{"compound": "Pb₆SnSSe₆", "space_group": "R3m, no. 160", "method": "PBEsol0", "calculated bandgap energy [eV]": 0.9}
{"compound": "Co₂Pd₂Cu₃", "space_group": "Imm2, no. 44", "system": "at the lattice parameters of Co₂Pd₂Ni₃", "method": "HSE", "electronic density of states near the Fermi level (within about 0.2 eV) [states/eV per atom]": 0.285, "near-EF spin polarization [%]": -29.35, "largest local magnetic moment (spin contribution) [μB]": 2.375}
{"compound": "InGaP₂", "space_group": "Pmm2, no. 25", "method": "GGA-PBEsol", "ΔEf [eV per atom]": 0.1}
{"compound": "Cu3AgZn", "space_group": "C2/c", "method": "GGA-PBEsol", "electronic density of states near the Fermi level (within about 0.2 eV) [states/eV per atom]": 0.278, "G_VRH [GPa]": 41.10, "VRH-averaged elastic modulus E [GPa]": 112.6, "νH": 0.369, "speed of sound (longitudinal, polycrystalline) [km/s]": 4.593, "shear sound speed (polycrystalline) [km/s]": 2.090}
{"compound": "Pb₃HgTe₄", "space_group": "P4/mmm, no. 123", "system": "at 4 GPa", "method": "GFN1-xTB (tight binding)", "volume [Å^3/atom]": 28}
{"compound": "La₄Ni₆Rh₂SiGe₇", "space_group": "I4̄2m, no. 121", "method": "AM05", "electronic density of states near the Fermi level (within about 0.4 eV) [states/eV per atom]": 0.625}
{"compound": "InAl₅Sb₆", "space_group": "Pm, no. 6", "system": "+1% (001) biaxial strain", "method": "GGA-PBEsol", "calculated lowest direct band-gap energy E_dir [eV]": 0.947}
{"compound": "C₆H₁₂Bi₂O₈", "space_group": "P1̄, no. 2", "method": "rVV10", "volume [Å^3/atom]": 12}